With DFT-r2SCAN, we obtain for Ge on Ga's site with added H near the interface of SiO2 on the polar faces of GaN (interface 1 (SiO₂ on Ga-polar GaN(0001)), 3.2 Å into the GaN) (remark: one site in one model; not checked against measurements) a binding energy (positive if bound) relative to interstitial H 4.8 Å into the GaN (Fermi level at the VBM of GaN) of 0.18 eV, a binding energy (positive if bound) relative to interstitial H 4.8 Å into the GaN (Fermi level at mid-gap of GaN) of 0.18 eV and a binding energy (positive if bound) relative to interstitial H 4.8 Å into the GaN (Fermi level at the CBM of GaN) of 0.38 eV.